{"compound": "CsGaPH", "space_group": "P3m1", "method": "DFT (LDA)", "bulk modulus [GPa]": 43}
{"compound": "PdCdF6", "space_group": "R-3", "method": "DFT-r2SCAN", "remark": "doubtful: two programs disagree under PBEsol", "mean lattice thermal conductivity at 300 K [W/(m K)]": 2.941, "lattice thermal conductivity across the c axis at 300 K [W/(m K)]": 2.547, "lattice thermal conductivity along the c axis at 300 K [W/(m K)]": 3.729, "mean lattice thermal conductivity at 300 K with a single isotope of each element [W/(m K)]": 2.948}
{"compound": "Ga2BiAs", "space_group": "P-4m2", "method": "DFT-PBEsol", "lowest optical phonon at the zone centre (negative if imaginary) [cm⁻¹]": 42.84, "mean lattice thermal conductivity at 300 K [W/(m K)]": 10.09, "lattice thermal conductivity across the c axis at 300 K [W/(m K)]": 10.80, "lattice thermal conductivity along the c axis at 300 K [W/(m K)]": 8.671, "mean lattice thermal conductivity at 300 K with a single isotope of each element [W/(m K)]": 10.17}
{"compound": "two-layer pseudowollastonite (CaSiO3)", "system": "(001) in-plane biaxial strain of +2%", "method": "DFT-PBEsol", "remark": "without LO-TO splitting", "highest zone-center phonon [cm⁻¹]": 1138}
{"compound": "In2GaAlSb4", "space_group": "Pm", "method": "DFT (LDA)", "volume [Å³ per atom]": 30.9}
{"compound": "SrCa2S3", "space_group": "P-3m1", "system": "in the SrCa2Se3 lattice", "method": "OFR2", "theoretical band gap [eV]": 2.69}
{"compound": "2H-ScCuO2", "system": "under uniaxial strain of -3% in the [1-100] direction", "method": "DFT-r2SCAN", "lowest optical phonon at the zone centre (negative if imaginary) [cm⁻¹]": 52.59, "mean electronic relative permittivity": 5.553, "long-wavelength refractive index (mean over directions)": 2.357}
{"compound": "Sr4NiPtCu2P4", "space_group": "Imm2", "system": "-1% biaxial strain in the (001) plane", "method": "r2SCAN+SOC", "density of states within about 0.4 eV of the Fermi level [states/eV per atom]": 0.315, "energy relative to the unstrained cell [meV/atom]": 1.926, "mean in-plane stress, positive in tension [GPa]": -1.501}
{"compound": "Ga2AlPAs2", "space_group": "I-4m2", "method": "PET-MAD-S 1.6 (machine-learned potential)", "elastic constant C44 [GPa]": 54.62, "Poisson's ratio (Hill average)": 0.246, "Vickers hardness (empirical estimate) [GPa]": 6.428, "longitudinal speed of sound in a polycrystal [km/s]": 5.371, "transverse speed of sound in a polycrystal [km/s]": 3.119, "elastic Debye temperature [K]": 367.9}
{"compound": "YScAu2O6", "space_group": "P2/m", "method": "DFT-PBEsol", "volume [Å³ per atom]": 13.5}
{"compound": "SrPdSi3", "space_group": "I4mm", "method": "OFR2", "density of states within about 0.2 eV of the Fermi level [states/eV per atom]": 0.330}
{"compound": "Sr4GeTe5", "space_group": "I4/mmm", "method": "DFT-r2SCAN", "electron effective mass [electron masses]": 0.19}
{"compound": "YGaCO", "space_group": "R-3m", "method": "DFT-r2SCAN", "electron effective mass [electron masses]": 0.53}
{"compound": "Ga2Al2P3Sb", "space_group": "C2", "method": "DFT-HSE06", "lowest optical phonon at the zone centre (negative if imaginary) [cm⁻¹]": 97.01}
{"compound": "Ag2TeI4", "space_group": "I4/m", "method": "r2SCAN+D3(BJ)-ATM", "volume [Å³ per atom]": 35.7}
{"compound": "BaAl2S4", "space_group": "Ama2", "method": "TASK", "hole mass (harmonic mean over directions) [m_e]": 1.264}